formula	space group	system	functional	remark	result
3-hexyne adsorbed on dried amorphous SiO2, with strained, exposed Si and 1.4 free OH per nm²	-	intact molecule, surface coverage 0.69 nm^-2	r²SCAN+rVV10	one small patch, and a learned potential made the glass; the surface is metastable, as it has a lower form; at best metastable, as a reacted form is lower in r2SCAN+rVV10	deformation energy of the substrate 0.70 eV; distortion energy of the adsorbate, E_dist,ads 0.05 eV; ΔE_int of the deformed adsorbate and slab -1.62 eV; nonlocal vdW term of the adsorption energy -0.40 eV
Si2N2O	Cmc21	vacancy of O next to a vacancy of Si, charge 0, spin 1, about C1 symmetry, nucleus: N with 2 Si at 1.70 to 1.71 Å, 3.0 Å from the atom with the most spin	HSE06	the ground state is unsure	¹⁴N A-tensor eigenvalue of smallest magnitude 3.87 MHz; ¹⁴N A-tensor eigenvalue of intermediate magnitude 5.64 MHz; largest-magnitude principal value of the ¹⁴N hyperfine tensor 56.1 MHz; core-polarization contribution to the ¹⁴N isotropic hyperfine coupling constant -17.4 MHz
CH₂CCCHCHCHCO adsorbed on the Rh(211) surface	-	-	r²SCAN+rVV10//rev-vdW-DF2	the same calculation in rev-vdW-DF2 missed its lab check; the slab's lower magnetic state isn't used	formation energy relative to CH₄(g), H₂O(g) and H₂(g) 7.13 eV
an isolated pair of neutral Ba and Re atoms	-	lowest electronic state found, relative to the separate atoms	scalar-relativistic r²SCAN	not checked against measurements	E_int at R = 0.9 Å 508.6 eV; E_int at R = 1 Å 320.2 eV; E_int at R = 1.1 Å 203.3 eV
Ru(tmm)(CO)2 adsorbed on Ru(0001)	-	tmm: trimethylenemethane	RPBE//rev-vdW-DF2	the same calculation in rev-vdW-DF2 missed its lab check	ΔEf [Ru(s), CH₄(g), H₂O(g), H₂(g) reference] 7.69 eV
β-Si3N4(0001) with 6.0 NH2 and 6.0 NH per nm²	-	N atom (in Cl3H3MoN2; bonded to 2 H and N; accepting an H bond from N, donating an H bond to Cl) of the adsorbed product of the step N-MoCl4* + N2H4 → N-MoCl3(NHNH2)* + HCl (earlier: MoCl5 binds at N-H and loses Cl as HCl), coverage 0.67 per nm²	r²SCAN on r²SCAN+rVV10 geometries	the product may have lower forms	ground-state Bader charge of N -0.80 e; Bader charge of N with the core hole (hole charge included) -0.94 e; number of electrons gained by the adsorbate on core-hole formation from Bader analysis, which overestimates the charge transfer 0.21
a 2-atom Au cluster on a free monolayer of MoS2, with one top S in 16 missing	-	lowest flat-lying form	r²SCAN+rVV10	-	minimum intra-cluster Au-Au bond length 2.55 Å; distance to the nearest surface S atom 2.53 Å; sum of the Bader charges of the cluster atoms 0.06 e; net Hirshfeld spin moment of the cluster 0.0 Bohr magnetons; cluster–substrate binding energy excluding the relaxation of the detached cluster (positive = bound) 1.23 eV
the gas-phase dissociation iPr → CMe2 + H	-	parent molecule: isopropyl radical	B2GP-PLYP-D3(BJ)//ωB97X-D3(BJ)	not checked against measurements; a ground state's spin is unsure	dissociation energy at 0 K 4.43 eV
gas-phase dissociation CuCp(PF3) → CuCp + PF3	-	-	ωB97M-V//ωB97X-D3(BJ)	not checked against measurements	dissociation energy at 0 K 1.72 eV
gaseous [Sb(OEt)3]2	-	-	PBE0-D3(BJ)	-	μ 1.24 D; highest occupied molecular orbital (HOMO) energy -7.02 eV; calculated E_LUMO − E_HOMO 6.47 eV; vibrational zero-point energy 1111.7 kJ mol⁻¹; S°_298 790 J/(mol K); ω of the strongest IR band (harmonic) 512 cm-1
pristine Ir(111) surface	-	reaction MoO2Cl* → MoO2* + Cl* (further dissociation; following MoO2Cl2 → MoO2Cl* + Cl*; the grafted Mo is bonded to three Ir of the surface), surface supercell of 1.02 nm²	RPBE//r²SCAN+rVV10	not checked against measurements	reaction energy 0.57 eV; best-site reaction energy to the product, among the sites sampled 0.53 eV
gaseous Ge(NMe2)(OiPr)3	-	-	PBE0-D3(BJ)	-	Ge-N bond length (central atom to ligand) 1.800 Å; Ge-O bond length (central atom to ligand) 1.758 Å; IAO partial charge of the central Ge atom 1.56 e; Bader charge of the central Ge atom 2.42 e